{"formula": "clean Ru(0001) vs. SiOCH modelled as methylated a-SiO₂ with 2.8 Si-CH₃/nm² and 1.4 OH/nm²", "case": "initial uptake of tricarbonyl(2,3-dimethylbutadiene)ruthenium after the inhibitor butanal (100 Pa; a layer with a one-molecule gap in each cell wherever it stays), precursor partial pressure 10 Pa", "xc": "transition-state theory on rev-vdW-DF2//r2SCAN+rVV10 (no better than guessing on published processes)", "remark": "this method missed its lab check on sticking probabilities; first steps on ideal surfaces, not a film's selectivity; one patch of a glass that a learned potential made; the limits are for a further step that takes 1 s or no time; the slab may have a lower form; this approach missed its lab check on selectivity; uptake on Ru(0001) may be too high; uptake on SiOCH may be too low", "lower limit of log10 r_uptake(Ru(0001)) − log10 r_uptake(SiOCH) at 250 °C": 12.6, "lower limit of log10 r_uptake(Ru(0001)) − log10 r_uptake(SiOCH) at 350 °C": 11.4, "upper limit of log10 of the uptake rate on Ru(0001) over that on SiOCH at 250 °C": 15.0, "upper limit of log10 of the uptake rate on Ru(0001) over that on SiOCH at 350 °C": 13.9}